DFT results

otherwise H-terminated 4H-SiC(000-1) with bilayer steps, reaction CH3* + H* → CH2* + H2(g) (elimination from an adsorbed fragment; the group's H leaves with the other site's H, and its C atom bonds to that site) at an atom of a step's edge and the lower terrace's nearest (Si-CH3 and C-H), 2.62 nm² simulation cell by transition-state theory on rev-vdW-DF2//r²SCAN+rVV10 (remark: not checked against measurements) → log k (base 10, s⁻¹), 1100 °C -0.6, log k (base 10, s⁻¹), 1350 °C 1.8, log k (base 10, s⁻¹), 1600 °C 3.6
a-InGaZnO (In:Ga:Zn = 2:1:2), H atom (neighbours Zn at 1.61 Å (which has 2 O), In at 1.83 Å (4 O); nearest O at 2.48 and 2.81 Å) at an O vacancy holding one H (charge 0; as H on metal; the missing O was bonded to 2 In and 1 Zn; nearest metals Zn at 1.8 Å, In at 2.1 Å, In at 2.4 Å, Zn at 2.9 Å and Ga at 3.6 Å) by HSE06 on r²SCAN geometries (remark: not checked against measurements; a learned potential made the glass; this form is never the stable one in HSE06) → A_iso(¹H) 61.5 MHz, A_min(¹H) (hyperfine principal value of smallest magnitude) 58.9 MHz, ¹H A-tensor principal value (middle by absolute value) 60.1 MHz, ¹H hyperfine interaction along the principal axis of strongest coupling 65.5 MHz
crystalline SiGe (F-43m) containing 6.25 In_Ge impurities per hundred Ge sites (1.5×10²¹ cm⁻³), atomically ordered alloy, neutral dopants on a regular lattice, r2SCAN cell of the dopant-free crystal, SOC off by HSE06 on r²SCAN geometries (remark: this method missed its lab check) → hole optical mass 0.349 m_0, plasma energy E_p without background dielectric screening 2.40 eV
amorphous AlF3, ligand transfer F* + AlCl(CH3)2 → CH3* + AlFCl(CH3), which hands CH3 to a top Al atom (originally bonded to 5 F), 1.39 nm² cell by r²SCAN+rVV10 (remark: one site of one small amorphous model) → carbon-aluminum distance in the transition-state geometry, for the bond that forms 2.01 Å, aluminum-fluorine distance in the transition-state geometry, for the bond that forms 1.73 Å, r(Al-C) at the TS, bond broken 2.57 Å, r(F-Al) at the TS, bond broken 1.95 Å, lower bound for the TS imaginary mode (magnitude) 113 cm⁻¹
gas-phase dissociative electron attachment e⁻ + nPrCOOH → CH3CH2CH2CO + OH⁻, parent molecule: butyric acid by PBE0-D3(BJ)//ωB97X-D3(BJ) (remark: not checked against measurements) → thermodynamic threshold (T = 0 K) 3.02 eV
scission of surface-bound CHNC into surface-bound CH and CN on the Co/Si termination of CoSi(100) by RPBE//rev-vdW-DF2 (remark: not checked against measurements) → Δ_rE for separately adsorbed species -0.08 eV
gas-phase reaction Ir(acac)(CO)2 + NH3 → Ir(NH2)(CO)2 + Hacac, acac: acetylacetonato by r²SCAN-D4//PBE0-D3(BJ) (remark: not checked against measurements) → ΔH_298K for the reaction 129.1 kJ mol⁻¹
rock-salt polymorph of MgO, (001) epi layer, fully strained to NbN, sp. gr. I4/mmm by G0W0@PBEsol on r²SCAN+rVV10 geometries (remark: not checked against measurements) → calculated band gap 6.8 eV
conversion of adsorbed RuF2 and adsorbed hydrogen into adsorbed RuF and adsorbed HF on Ru(0001) by optB88-vdW//rev-vdW-DF2 (remark: the same calculation in rev-vdW-DF2 missed its lab check; a lower path, on which other bonds change too, may exist) → E_act vs. separately adsorbed reactants 1.15 eV
dried a-SiO2 slab with a free OH coverage of 1.4 nm⁻² and strained Si exposed at the surface, F atom (bonded to B; one of 3 alike) of intact adsorbed BF3, adsorbate coverage of 0.69 per nm² by r²SCAN ΔSCF on r²SCAN+rVV10 geometries (remark: not checked against measurements; one small patch, and a learned potential made the glass; the surface is metastable, as it has a lower form; at best metastable, as a reacted form is lower) → F 1s binding energy shift relative to F bonded to B in gas-phase BF3 -3.51 eV, initial-state contribution to the F 1s core-level shift relative to F bonded to B in gas-phase BF3 -2.13 eV, final-state contribution to the F 1s core-level shift relative to F bonded to B in gas-phase BF3 -1.38 eV
orthorhombic HfWSi [Pnma, #62], r2SCAN-relaxed structure, b < a < c by LAK → ⟨v_F⟩ 4.78 ×10⁵ m/s
gas-phase dissociation W(NtBu)2(NMe2)2⁺ → W(NtBu)(NMe2)2 + NtBu⁺ (rearranged) by ωB97M-V//ωB97X-D3(BJ) (remark: not checked against measurements) → dissociation energy D_0 4.17 eV
otherwise H-covered Si(110), loss peak (mostly the symmetric Ge-H stretch of GeH3 bonded to Si) in the infrared difference spectrum (after less before, reacting groups only, field normal to the surface, 20 cm-1 line width) of the step GeH3* → GeH* + H2(g) (at two bonded surface atoms (Si-GeH3 and Si-H)), 1.3 nm² cell by r²SCAN+rVV10 (remark: not checked against measurements; this method's intensities are noisy on Si and Ge, and weak ones by twofold or more; the product may have lower forms) → per-cell reduction in infrared intensity I_IR, from peak height as a single-line equivalent 45 km/mol
SrZrO3 with the perovskite structure, (111)-oriented film under +2% biaxial strain, space group P21/c, pseudocubic setting with a ≤ b ≤ c by DFT (LDA) (remark: the same calculation in r2SCAN+rVV10 missed its lab check; r2SCAN+rVV10 missed a lab check of how strain shifts anatase's soft mode) → frequency of the a-polarised soft phonon 143 cm⁻¹, frequency of the soft mode polarized along b 143 cm⁻¹, wavenumber of the soft transverse optical phonon polarised along c 112 cm⁻¹, proportion of the ionic dielectric response along a arising from the soft phonon 0.12, fraction of the b-axis ionic permittivity due to the soft mode 0.12, soft-mode dielectric strength normalised to the sum over all polar phonons (E ∥ c) 0.32
bare monoclinic-phase ZrO2 (-111) substrate, Si atom (in H6NSi2; bonded to 3 H and N; one of 2 alike) of reacted trisilylamine (split into SiH3 (on O) and H6NSi2 (on Zr)), adsorbate coverage of 0.75 per nm² by r²SCAN on r²SCAN+rVV10 geometries (remark: other products may be lower) → ground-state Bader charge of Si 2.76 e, QTAIM charge of Si in the presence of the core hole, including the hole's charge 2.14 e, ΔN_Bader of the adsorbate (core-hole state minus ground state, overestimates charge transfer) 0.22
a-InGaZnO (In:Ga:Zn = 3:1:2), In atom (bonded to 6 O; 3.49 Å from the defect) at interstitial H (charge +1; as a hydroxyl; nearest metals Zn at 2.5 Å, In at 2.5 Å, Zn at 2.7 Å, In at 2.8 Å and Ga at 3.5 Å) by DFT (r2SCAN) (remark: not checked against measurements; a learned potential made the glass; includes a lasting rearrangement of the glass; without the cell's charged background, about 0.2 eV higher per unit of positive charge; with the core hole its sign may differ) → initial-state ΔBE(In 1s) vs. the In mean in the defect-free film -0.37 eV, initial-state In 1s core-level binding energy shift relative to the same atom in the defect-free structure 0.11 eV